Calculated properties

[PBEsol] polar orthorhombic (Pca21) Hf0.5Zr0.5O2 with Sc on 6.25% of the cation sites and Cl on 3.12% of the anion sites, stress-free, one quasi-random Hf15Zr15Sc2O62Cl2 cell: mean static dielectric constant at fixed strain = 24.9, εaa(0) at fixed strain, a being the long axis = 22.0, κ along b (static, fixed strain) = 26.6, static dielectric constant along the polar c axis at fixed strain = 26.1
[DD-PBE0 on HSE06 geometries] h-BN, complex of Be at the B position and Be at the B position, at the measured lattice, charge +1, spin 3/2, about C1 symmetry, nucleus: N with 2 B at 1.42 to 1.44 Å and 1 Be at 1.57 Å, 2.75 Å from the atom with the most spin: isotropic ¹⁴N hfcc = 3.58 MHz, ¹⁴N dipolar HFCC A_dip (A∥ = A_iso + 2A_dip) = 5.74 MHz, ¹⁴N quadrupole coupling constant e²qQ/h = 3.63 MHz, Voronoi spin population of the atom = 0.347 electrons
[G0W0@ωB97X-D3(BJ)//ωB97X-D3(BJ)] gaseous BiPh2, name: diphenylbismuth (remark: not checked against measurements): electron binding energy of occupied level 19, numbered downward from the highest with degenerate levels taken together = 19.2 eV, electron binding energy of occupied level 20, numbered downward from the highest with degenerate levels taken together = 19.4 eV, electron binding energy of occupied level 21, numbered downward from the highest with degenerate levels taken together = 19.5 eV, electron binding energy of occupied level 22, numbered downward from the highest with degenerate levels taken together = 19.6 eV, electron binding energy of occupied level 23, numbered downward from the highest with degenerate levels taken together = 23.3 eV, electron binding energy of occupied level 24, numbered downward from the highest with degenerate levels taken together = 26.1 eV
[r²SCAN] a-In-Ga-O (cation ratio In:Ga = 1:2), O atom (bonded to 1 In and 2 Ga; 3.81 Å from the defect) at interstitial H (charge +1; as a hydroxyl; nearest metals Ga at 2.5 Å, In at 2.6 Å, Ga at 2.6 Å, In at 2.7 Å and In at 2.9 Å) (remark: such values missed their lab check; a learned potential made the glass): ¹⁷O quadrupole coupling C_Q (eQV_zz/h) = 4.89 MHz, asymmetry ηQ of the quadrupole coupling tensor = 0.15
[r2SCAN-D4//ωB97X-D3(BJ)] the gas-phase dissociative ionization e⁻ + PtMe3(NH2) → PtMe3⁺ + NH2 + 2 e⁻ (remark: not checked against measurements): thermodynamic energy threshold E_thr at 0 K = 8.97 eV
[r2SCAN with HSE06 band edges + a polaron self-interaction correction] ordered Mg0.125Zn0.875Se (space group #216), Hf at the Mg position, ordered alloy (remark: spin-orbit coupling matters here, and is left out; less sure for a partly filled d or f shell; the host's gap may be too narrow): (2+/+) charge transition level above the VBM = 1.78 eV, (2+/+) charge transition level below the CBM = 0.72 eV
[RPBE//rev-vdW-DF2] Rh(hfac)(CO)2 adsorbed on Rh(211) precovered with 4.5 Si per nm², 1.78 nm² cell, hfac: hexafluoroacetylacetonate (remark: the same calculation in rev-vdW-DF2 missed its lab check on clean surfaces): E_ads (negative if bound) = -0.41 eV
[PBEsol (partly with r2SCAN force constants) + T-matrix and Boltzmann transport] 4H-SiC (space group #186), Cl at the C position, 4H polytype, C(h) site, q = -1, no phonon-carrier scattering, defect concentration 1×10²⁰ cm⁻³, directionally averaged (remark: the same calculation in r2SCAN missed its lab check on dopants that give free carriers; the defect's scattering is probably a little low; from a small supercell, whose images affect the defect strongly): lattice thermal conductivity κL at 300 K including only the force-constant perturbation of the defect = 207 W/m·K
[optB88-vdW on rev-vdW-DF2 geometries] clean TiC(100) surface, ordered monolayer of the phosphonic acid C6H7O3P (R-PO(OH)2 → RPO3H* + ½ H2, R = phenyl) (remark: not checked against measurements; a small difference, which magnifies errors): incremental reaction energy per added molecule (3.06 → 3.57 nm⁻², negative if exothermic) = -3.3 eV, incremental reaction energy per added molecule (3.57 → 4.29 nm⁻², negative if exothermic) = -2.2 eV
[r²SCAN] YAG (Y3Al5O12) (space group Ia-3d), interstitial Cr (remark: a lower state may be missing): local magnetic moment on the Cr atom in charge state +4, within its PAW sphere = 1.82 μ_B, local magnetic moment on the Cr atom in charge state +3, within its PAW sphere = 2.56 μ_B, local magnetic moment on the Cr atom in charge state +2, within its PAW sphere = 3.19 μ_B, local magnetic moment on the Cr atom in charge state +1, within its PAW sphere = 3.58 μ_B
[harmonic transition-state theory on rev-vdW-DF2] CHCCHCCF2* → CCCHCCF2* + H* on θ-CuAl2(101) (Al/Cu-terminated) (remark: this method missed its lab check on barriers; the surface itself rearranges): log10 of the forward rate constant in s⁻¹ at 200 °C = 1.5, log10 of the forward rate constant in s⁻¹ at 300 °C = 3.6, log10 of the forward rate constant in s⁻¹ at 400 °C = 5.2, log10 of the backward rate constant in site⁻¹ s⁻¹ at 300 °C and unit coverages = 4.1, log10 of the probability of reaction per surface impingement from the gas at 300 °C = 0.0
[PBEsol] La- and Cl-doped o-Hf0.5Zr0.5O2 (Pca2₁), La on 6.25% of cation sites and Cl on 3.12% of anion sites, cell and ions relaxed to zero stress, single Hf15Zr15La2O62Cl2 SQS cell (remark: not checked against measurements): arithmetic mean of the Voigt and Reuss bulk moduli = 190 GPa, VRH shear modulus = 95 GPa
[LAK on r2SCAN geometries] a-In-Zn-O (cation ratio In:Zn = 1:5), O atom (bonded to 4 Zn; 1.57 Å from the defect) at interstitial H (charge +1; as a hydroxyl; nearest metals Zn at 2.2 Å, Zn at 2.3 Å, Zn at 2.4 Å, Zn at 2.5 Å and Zn at 2.6 Å) (remark: such values missed their lab check; a learned potential made the glass): ¹⁷O quadrupole coupling C_Q (eQV_zz/h) = 1.45 MHz
[ωB97X-D3(BJ)] gaseous As(OH)(OiPr)2⁺, doublet, cation of: hydroxydiisopropoxyarsine: shortest distance from the central arsenic atom to a ligand oxygen atom = 1.703 Å, maximum centre-to-ligand As–O distance = 1.723 Å, smallest angle between two As–O bonds at the same As atom = 104 deg, largest oxygen–arsenic–oxygen bond angle = 107 deg
[ωB97M-V/C-PCM//B3LYP-D4] Si-Ge bond-breaking step in wet etching of SiGe (modeled by the SiH2(GeH3)-GeH3 cluster) by liquid water, direct reaction in pure water with 2 more waters included explicitly, no intermediate adduct (remark: this method missed its lab check; no saddle was found, so a constrained structure stands in for it): ΔG‡(TS1) from separated reactants for Si–O formation, Si–Ge cleavage and H transfer at 25 °C = 146.1 kJ mol⁻¹
[r²SCAN] a-Ga-Zn-O (cation ratio Ga:Zn = 1:2), Ga atom (bonded to 4 O; 3.34 Å from the defect) at interstitial H (charge -1; as a hydroxyl; nearest metals Ga at 2.4 Å, Ga at 2.6 Å, Zn at 2.6 Å, Zn at 2.8 Å and Zn at 3.0 Å) (remark: such values missed their lab check; a learned potential made the glass; metals trap two of the electrons, and in HSE06 such forms are almost never as stable as charge +1; the sign means little, as η is near 1): NQCC C_Q for Ga-71 = 23.0 MHz, asymmetry ηQ of the quadrupole coupling tensor = 0.95
[LAK on r2SCAN geometries] InGaZnO4 (space group R3m) doped with 1.4×10²¹ cm⁻³ Ce on 11.1% of the Zn sites, periodically doped crystal, Ga and Zn segregated by layer, neutral dopants, cell held at the pristine r2SCAN size and shape, no spin-orbit interaction (remark: the same calculation in HSE06 missed its lab check): calculated host band gap change from the same number of free electrons alone (jellium countercharge, no dopant atoms) = 0.017 eV, blue shift of the absorption edge of the undoped host at the same electron concentration in jellium = 1.343 eV, conductivity effective mass of the undoped host with an equal electron concentration in jellium = 0.465 m0, intraband plasma frequency of the pure host at equal electron doping with a homogeneous neutralizing background = 2.01 eV
[HSE06] O vacancy near the amorphous-Al2O3/bixbyite-In2O3(001) interface, mixed Al/In coordination (3 Al, 1 In), 1.1 Å inside a-Al2O3 from interface 2 (remark: one site in one model; one charge is only metastable; a nearby site is lower; a lower state of another sort isn't counted; not converged with the cell's size; a charge may be bound only by the small cell; a lower structure may be missing; this method missed its lab check): ε(+2/+1) − E_VBM of bixbyite In2O3 = 4.31 eV, transition level below conduction band of bixbyite In2O3 (+2/+1) = -1.71 eV, (+2/+1) charge transition level above the VBM of amorphous Al2O3 = 3.89 eV, depth of the (+2/+1) defect level below the conduction band edge of amorphous Al2O3 = 1.54 eV
[TASK] O_i point defect near the interface of a-Al2O3 on a-In3GaZn2O8, 2.6 Å from interface 2 on the a-In3GaZn2O8 side, q = +1: 1 O + 1 Zn neighbours, q = -2: 1 Ga + 1 In + 1 Zn neighbours (remark: one site in one model; a metastable level in HSE06; the glass itself may hold the carrier; its depth differs with its charge; the same calculation in HSE06 missed its lab check): (0/-1) charge transition level above the VBM of amorphous In3GaZn2O8 = 0.48 eV, (-1/-2) charge transition level above the VBM of amorphous In3GaZn2O8 = 0.48 eV
[LAK on r2SCAN geometries] As-doped β-Ga2O3 (C2/m, 4.17% of Ga sites substituted, 1.6×10²¹ cm⁻³), periodically repeated neutral dopants, site with 6 O neighbors and point symmetry m, r2SCAN lattice constants of the pristine host, no SOC (remark: not checked against measurements; another form is close in energy, and other methods may prefer it): Ev(doped) − Ev(undoped) for the lowest sublevel of the split edge = -0.069 eV, spectral weight of the lowest VBM-derived level = 16 %, dopant-induced energy shift of the second-lowest-lying state split from the valence-band edge = -0.028 eV, Bloch spectral weight of the second level of the split VBM in order of increasing energy = 77 %
[LDA + Kubo-Greenwood on PBEsol geometries] Al3Sc (space group #221), Hf randomly substituted for Sc, c = 2.9/100 per lattice site, or 12% relative to Sc sites only, static ions, directional average (remark: over 15% unsure, as the sampled cells differ; the extrapolation to zero broadening is over 20% unsure): electrical resistivity in the T → 0 limit = 3.7 uOhm cm, residual electrical resistivity normalized by defect concentration = 1.3 μΩ cm per % of sites
[PBEsol on r2SCAN geometries] interstitial Ni atom in phosphosilicate glass with P/Si ratio 1/8, averaged over the lowest-energy site in each cell (remark: not checked against measurements; the glass is a bond-switching model): (2+/+) charge transition level above the VBM = 0.79 eV
[r2SCAN on HSE06 geometries] wurtzite AlN (space group #186), complex of Hf at the Al position and Hf at the Al position, charge 0, spin 1, about Cs symmetry, nucleus: Al with 4 N at 1.85 to 1.90 Å, 3.03 Å from the atom with the most spin (remark: the ground state is unsure; the isotropic part lacks core polarization): ²⁷Al Fermi contact coupling A_iso = 7.08 MHz, axial part b of the aluminum-27 hyperfine interaction (A∥ = A_iso + 2b) = -0.49 MHz
[PBEsol on HSE06 geometries] bilayer of a-Al2O3 on top of a-InGaZnO4, C on O's site with added H (charge +5; 2.7 Å into the amorphous InGaZnO4 from the interface; nearest its centre are C at 1.9 Å, H at 1.9 Å and O at 2.0 Å) in a stack (remark: atoms' shifts narrowly missed their lab check; one small model of the interface; includes a wider rearrangement of the stack; atoms move off their sites): initial-state contribution to the defect-induced Ga 2p binding-energy shift of an atom 3.1 Å from the defect's center = 1.32 eV, initial-state contribution to the defect-induced Ga 2p binding-energy shift of an atom 3.3 Å from the defect's center = 1.41 eV, initial-state contribution to the defect-induced Zn 2p binding-energy shift of an atom 3.4 Å from the defect's center = 1.78 eV, initial-state contribution to the defect-induced O 1s binding-energy shift of an atom 3.4 Å from the defect's center = 1.64 eV, initial-state contribution to the defect-induced O 1s binding-energy shift of an atom 3.8 Å from the defect's center = 1.20 eV, initial-state contribution to the defect-induced O 1s binding-energy shift of an atom 4.0 Å from the defect's center = 0.99 eV
[HISS] rutile TiO2, Fe at the Ti position, total magnetic moment 4 μB for q = +2 and 3 μB for q = +1 (remark: one charge is never the lowest (negative U); the spin is unsure; a lower electronic state was found; the carrier changes its orbital on the way; depends on the cell's size; the host also self-traps holes; from an extrapolated curve; such barriers missed their lab check, and real ones can be far lower): ΔEb for hole capture, q = +1 (classical, from potential energy curves along the configuration coordinate) = 0.02 eV
[transition-state theory with Eckart tunneling on ωB97M-V//ωB97X-D3(BJ)] reaction of WBr5 with CH3OH to form W(CH3O)Br4 and HBr in the gas phase (remark: this method missed its lab check on rates; strong spin-orbit coupling is left out): log10(k∞/k_coll) at 100 °C = -4.9, log10(k∞/k_coll) at 200 °C = -5.0, log10(k∞/k_coll) at 300 °C = -5.0, log10(k∞/k_coll) at 400 °C = -5.1
[rev-vdW-DF2//r2SCAN+rVV10] hydroxylated In2O3 (bixbyite) (111), 3.4 bridging OH/nm^2, reaction O-Ga(NMe2)2* + H2O → O-Ga(NMe2)(OH)* + HNMe2 (co-reactant's ligand exchange; following O-H* + Ga(NMe2)3 → O-Ga(NMe2)2* + HNMe2; the grafted Ga is bonded to two O of the surface), 1.78 nm² surface cell (remark: not checked against measurements): energy of adsorption before reaction, with negative values for bound states = -1.08 eV, reaction energy after desorption of the gaseous product, relative to the separated reactants = -0.08 eV, reaction energy ΔE, separated reactants → separated products, at the most favorable site found = -0.13 eV, reaction energy to the adsorbed product state, referenced to the separated reactants, before desorption = -0.82 eV, E_des (product) = 0.74 eV
[r2SCAN+rVV10] initially unpassivated ruthenium (10-10) surface with hydrogen adsorbed to an areal density of 26.2 atoms/nm², reaction 1/2 H2(g) → H(surface), 0.92 nm² surface cell (remark: this method missed its lab check; r2SCAN+rVV10's magnetism here may be an artefact): average reaction energy from zero to this coverage = -0.38 eV, coverage-averaged reaction energy, 17.4 nm⁻² → this coverage = 0.00 eV
[harmonic transition-state theory on RPBE//rev-vdW-DF2] reaction IrCp(CO)2* → Ir(cyclo[CCHCHCHCH])(CO)2* + H* on Ir(211) precovered with 7.7 O per nm², surface cell area 1.82 nm² (remark: an adsorbed state may be short-lived; may be too fast, as any rise to the separated fragments isn't counted; further bonds break past the saddle; the reactant is unbound in this method, so this means little): log10 of the forward rate constant in s⁻¹ at 200 °C = 6.7, log10 of the forward rate constant in s⁻¹ at 300 °C = 7.8, log10 of the forward rate constant in s⁻¹ at 400 °C = 8.6
[r²SCAN] Hf0.5Zr0.5O2 + 6.25 at.% Lu (cation basis), orthorhombic Pbca, antipolar, with 1.56% of O sites empty to balance the dopant charge, epitaxially strained to the (001) plane of the polar phase at 0% biaxial strain, in its own lowest-energy orientation, single Hf15Zr15Lu2O63 SQS (remark: not checked against measurements): energy referenced to the polar Pca21 film = -8.3 meV per formula unit
[r²SCAN] IrO2 (space group #136), vanadium diffusion by exchange with a vacancy, substitutional on the Ir site, paired with V_Ir (remark: this method missed its lab check): diffusion activation energy at constant vacancy concentration = 4.33 eV
[RPBE] Ti5Si3 (space group #193), Cl on Si's site near Si on Ti's site, in place of one Ti atom on the 4d site (remark: not checked against measurements; probably only metastable against splitting into two defects): formation energy relative to that of off-center Cl on Ti's site, at the 4d Ti site = -0.85 eV